DFT results

* am-InGaZnO4, O atom (bonded to 2 In, 1 Ga and 1 Zn; 3.09 Å from the defect) at an O vacancy holding one H (charge -1; as H on metal; the missing O was bonded to 1 In, 1 Ga and 1 Zn; nearest metals In at 1.8 Å, Zn at 1.9 Å, Ga at 2.1 Å, In at 2.7 Å and In at 3.5 Å): HSE06 on r²SCAN geometries (remark: such values missed their lab check; a learned potential made the glass; it may ionize in a larger cell; metals trap two of the electrons, and in HSE06 such forms are almost never as stable as charge +1) nuclear quadrupole coupling constant C_Q of ¹⁷O -3.50 MHz